Computed values

Formula, Symmetry, Case, Theory, Remark, Result
Pd2NiO3, "C2/m, monoclinic", -, r2SCAN+U, -, density 7.63 g/cm³; energy above competing phases 125 meV/atom; states at Fermi level 0.29 per eV per atom
MgInN, P4/nmm, -, DFT-r2SCAN, -, net magnetic moment 0.00 μB/atom
FrDy2AlO5, R32, -, DFT-r2SCAN, -, volume 15.6 Å³/atom
RuAg4O5, "P-1, triclinic", -, DFT-r2SCAN, -, density 7.53 g/cm³; energy above competing phases 32 meV/atom; cohesive energy 3.64 eV/atom
NbTa2O8, "P2, monoclinic", reaction: anode_Li, "the RPA on a reaction (on r2SCAN's orbitals, with some energies from r2SCAN)", from its rivals, mean voltage with Li down to 0.05 V by the RPA 1.16 V
β-HfB2O5, -, -, PBE0, -, formation energy -2.94 eV/atom
RbN, "C2/m, monoclinic", -, r2SCAN+rVV10, -, net magnetic moment 0.00 μB/atom
IrIn2O5, "R-3m, rhombohedral", -, DFT-r2SCAN, the magnetic order is undecided, net magnetic moment 0.12 μB/atom
Cu2LuO4, "I4_1/a, tetragonal", -, r2SCAN+U, -, formation energy -1.91 eV/atom
Cr3V2Si, "P-3m1, trigonal", NSP calculation, DFT-r2SCAN, -, density 6.66 g/cm³; cohesive energy 4.19 eV/atom; states at Fermi level 1.025 per eV per atom
Co2Ni3In, P21/m, -, DFT-r2SCAN, -, volume 12.1 Å³/atom
Ir2Au2Te5, "P-3m1, trigonal", NSP calculation, r2SCAN+rVV10, -, volume 23.3 Å³/atom